r²SCAN gives NbPd₁₂Sc₃ (Im3̄m) (spin-orbit: if heavy) a resistivity at 300 K of a square wire 8 nm wide in r2SCAN, with any correction for spin-orbit coupling of 29.6 μΩ cm. r²SCAN gives Ba₂Zn (I4/mmm) a resistivity at 300 K of a square wire 8 nm wide in r2SCAN, with any correction for spin-orbit coupling of 54.5 μΩ cm, a Drude lifetime of the electrons at 300 K in r2SCAN, with any correction for spin-orbit coupling of 8.6 fs, a phonon-limited resistivity at 77 K by Ziman's formula in r2SCAN, with any correction for spin-orbit coupling of 10.23 μΩ cm, a plasma energy in r2SCAN, with any correction for spin-orbit coupling of 3.55 eV, a rise of the phonon-limited resistivity with temperature at 300 K in r2SCAN, with any correction for spin-orbit coupling of 0.339 % per K and a ratio of the highest to the lowest resistivity by direction of 1.31. r²SCAN gives orthorhombic ruthenium diboride a resistivity at 300 K of a square wire 8 nm wide in r2SCAN, with any correction for spin-orbit coupling of 40.6 μΩ cm, a Drude lifetime of the electrons at 300 K in r2SCAN, with any correction for spin-orbit coupling of 13.0 fs, a phonon-limited resistivity at 77 K by Ziman's formula in r2SCAN, with any correction for spin-orbit coupling of 2.83 μΩ cm, a plasma energy in r2SCAN, with any correction for spin-orbit coupling of 3.65 eV, a rise of the phonon-limited resistivity with temperature at 300 K of 0.425 % per K and a ratio of the highest to the lowest resistivity by direction in r2SCAN, with any correction for spin-orbit coupling of 1.69. r²SCAN predicts that AlCaPd₂ (P6₃/mmc) has a resistivity at 300 K of a square wire 8 nm wide in r2SCAN, with any correction for spin-orbit coupling of 14.7 μΩ cm, a Drude lifetime of the electrons at 300 K in r2SCAN, with any correction for spin-orbit coupling of 14.0 fs, a phonon-limited resistivity at 77 K by Ziman's formula in r2SCAN, with any correction for spin-orbit coupling of 1.64 μΩ cm, a plasma energy in r2SCAN, with any correction for spin-orbit coupling of 6.26 eV, a rise of the phonon-limited resistivity with temperature at 300 K in r2SCAN, with any correction for spin-orbit coupling of 0.355 % per K and a ratio of the highest to the lowest resistivity by direction in r2SCAN, with any correction for spin-orbit coupling of 2.25. r²SCAN predicts that NSiZr₃ (Cmcm) has a resistivity at 300 K of a square wire 8 nm wide in r2SCAN, with any correction for spin-orbit coupling of 26.7 μΩ cm, a Drude lifetime of the electrons at 300 K in r2SCAN, with any correction for spin-orbit coupling of 13.8 fs, a phonon-limited resistivity at 77 K by Ziman's formula in r2SCAN, with any correction for spin-orbit coupling of 3.17 μΩ cm, a plasma energy in r2SCAN of 3.32 eV, a rise of the phonon-limited resistivity with temperature at 300 K in r2SCAN, with any correction for spin-orbit coupling of 0.406 % per K and a ratio of the highest to the lowest resistivity by direction in r2SCAN, with any correction for spin-orbit coupling of 3.73. r²SCAN gives β-molybdenum digermanide a resistivity at 300 K of a square wire 8 nm wide in r2SCAN, with any correction for spin-orbit coupling of 38.8 μΩ cm, a Drude lifetime of the electrons at 300 K in r2SCAN, with any correction for spin-orbit coupling of 38.6 fs, a phonon-limited resistivity at 77 K by Ziman's formula of 2.87 μΩ cm, a plasma energy in r2SCAN, with any correction for spin-orbit coupling of 2.16 eV, a rise of the phonon-limited resistivity with temperature at 300 K in r2SCAN, with any correction for spin-orbit coupling of 0.384 % per K and a ratio of the highest to the lowest resistivity by direction in r2SCAN, with any correction for spin-orbit coupling of 1.66. r²SCAN gives Mg16InAl12 (I-43m) a resistivity at 300 K of a square wire 8 nm wide in r2SCAN, with any correction for spin-orbit coupling of 42.4 μΩ cm, a Drude lifetime of the electrons at 300 K in r2SCAN, with any correction for spin-orbit coupling of 15.6 fs, a phonon-limited resistivity at 77 K by Ziman's formula in r2SCAN, with any correction for spin-orbit coupling of 2.11 μΩ cm, a plasma energy in r2SCAN, with any correction for spin-orbit coupling of 4.42 eV, a rise of the phonon-limited resistivity with temperature at 300 K in r2SCAN, with any correction for spin-orbit coupling of 0.378 % per K and a ratio of the highest to the lowest resistivity by direction in r2SCAN, with any correction for spin-orbit coupling of 1.00. r²SCAN gives AsS₃Sc₆ (P2₁/m) a resistivity at 300 K of a square wire 8 nm wide in r2SCAN, with any correction for spin-orbit coupling of 158.9 μΩ cm, a Drude lifetime of the electrons at 300 K in r2SCAN, with any correction for spin-orbit coupling of 11.4 fs, a phonon-limited resistivity at 77 K by Ziman's formula in r2SCAN, with any correction for spin-orbit coupling of 20.76 μΩ cm, a plasma energy in r2SCAN, with any correction for spin-orbit coupling of 1.70 eV, a rise of the phonon-limited resistivity with temperature at 300 K in r2SCAN, with any correction for spin-orbit coupling of 0.374 % per K and a ratio of the highest to the lowest resistivity by direction in r2SCAN, with any correction for spin-orbit coupling of 1.41. r²SCAN gives Sc5SiSe5 (Cm) (spin-orbit: if heavy) a resistivity at 300 K of a square wire 8 nm wide in r2SCAN, with any correction for spin-orbit coupling of 70.1 μΩ cm. r²SCAN predicts that MAX-phase AlNTi₂ has a resistivity at 300 K of a square wire 8 nm wide in r2SCAN, with any correction for spin-orbit coupling of 29.0 μΩ cm, a Drude lifetime of the electrons at 300 K in r2SCAN, with any correction for spin-orbit coupling of 17.6 fs, a phonon-limited resistivity at 77 K by Ziman's formula of 0.95 μΩ cm, a plasma energy in r2SCAN, with any correction for spin-orbit coupling of 3.94 eV, a rise of the phonon-limited resistivity with temperature at 300 K in r2SCAN, with any correction for spin-orbit coupling of 0.456 % per K and a ratio of the highest to the lowest resistivity by direction in r2SCAN, with any correction for spin-orbit coupling of 1.51. r²SCAN gives Cd₂Dy (P6/mmm) a resistivity at 300 K of a square wire 8 nm wide in r2SCAN, with any correction for spin-orbit coupling of 32.0 μΩ cm, a Drude lifetime of the electrons at 300 K in r2SCAN, with any correction for spin-orbit coupling of 5.8 fs, a phonon-limited resistivity at 77 K by Ziman's formula in r2SCAN, with any correction for spin-orbit coupling of 6.66 μΩ cm, a plasma energy in r2SCAN, with any correction for spin-orbit coupling of 5.41 eV, a rise of the phonon-limited resistivity with temperature at 300 K in r2SCAN, with any correction for spin-orbit coupling of 0.339 % per K and a ratio of the highest to the lowest resistivity by direction of 1.20. r²SCAN gives As₂Ni₄Sc (P4₂/mnm) a resistivity at 300 K of a square wire 8 nm wide in r2SCAN, with any correction for spin-orbit coupling of 29.4 μΩ cm, a Drude lifetime of the electrons at 300 K in r2SCAN, with any correction for spin-orbit coupling of 15.7 fs, a phonon-limited resistivity at 77 K by Ziman's formula in r2SCAN, with any correction for spin-orbit coupling of 5.36 μΩ cm, a plasma energy in r2SCAN, with any correction for spin-orbit coupling of 2.94 eV, a rise of the phonon-limited resistivity with temperature at 300 K in r2SCAN, with any correction for spin-orbit coupling of 0.365 % per K and a ratio of the highest to the lowest resistivity by direction of 2.50.